* OH-terminated α-cristobalite SiO₂(101) with 4.9 single Si-OH groups per nm², band of the bend of OH bonded to Si (mixed with the Si-O stretch of OH bonded to Si; one mode per cell) at the reacting site before the step O-MoCl4* + N2H4 → O-MoCl3(NHNH2)* + HCl (earlier: MoCl5 binds at O-H and loses Cl as HCl), 1.6 nm² cell: DFT (PBEsol) (remark: not checked against measurements) absolute IR intensity A per cell (E-field perpendicular to the surface) 3.2 km/mol
* Si(001)-2×1 with adsorbed H on all spectator sites, band of the bend of SiH bonded to Ge and two Si (2 modes per cell) at the reacting site after the step Ge2H6(g) → Ge2H5* + H* (at the two atoms of one dimer (bare Si and bare Ge)), 2.4 nm² cell: r2SCAN+rVV10 (remark: not checked against measurements; the product may have lower forms) absolute IR intensity A per cell (E-field perpendicular to the surface) 3.6 km/mol